GeSi3 (C2/m) was studied in GGA-PBEsol, where its cell volume per atom equals 20.6 Å³ per atom.